TmMg(110) [Pm3̄m]/HfSiO₄(101) [I4₁/amd] interface
functional: r2SCAN+rVV10
remark: this method failed a lab check: work of separation
work of separation: 2.05 J/m2

CaSnO₃(010) [Pnma]/BeTe(100) [F4̄3m] interface, lattice match 2
functional: r2SCAN+rVV10
work of separation: 2.04 J/m2
shortest distance across the interface: 1.59 Å
interface dipole barrier: -1.38 eV

LaBi(100) [Fm3̄m]/CdF₂(111) [Fm3̄m] interface
functional: r2SCAN+rVV10
remark: this method failed a lab check: work of separation
work of separation: 0.973 J/m2

P63/mmc BN(0001) on F-43m InAs(111)A, fit 2
functional: r2SCAN+rVV10
work of separation: 0.366 J/m2
shortest distance across the interface: 3.29 Å
interface dipole barrier: -0.525 eV

Bi₂SiO₅(100) [Cmc2₁]/Bi₂GeO₅(100) [Cmc2₁] interface, lattice match 2
functional: r2SCAN+rVV10
work of separation: 2.41 J/m2
shortest distance across the interface: 2.30 Å
interface dipole barrier: 0.147 eV

Fd-3m YNi2(111) on Fm-3m SrO(100), fit 2
functional: r2SCAN+rVV10
remark: this method failed a lab check: work of separation
work of separation: 1.33 J/m2

Hf(101̄0) [P6₃/mmc]/HfN(100) [Fm3̄m] interface
functional: r2SCAN+rVV10
work of separation: 3.34 J/m2
shortest distance across the interface: 2.35 Å
contact potential difference Φ(Hf) − Φ(HfN): 1.61 eV

NaBr(100) [Fm3̄m]/Y₂O₃(110) [Ia3̄] interface
functional: r2SCAN+rVV10
work of separation: 0.580 J/m2
shortest distance across the interface: 2.25 Å
interface dipole barrier: 0.713 eV